Simulation summary

[rev-vdW-DF2] NEt3 adsorbed on bare θ-TaN(0001), ending in Ta, not dissociated, surface concentration 1.12E14 cm-2 (remark: the surface is metastable, as it has a lower form): shortest N-Ta bond length between adsorbate and surface = 2.48 Å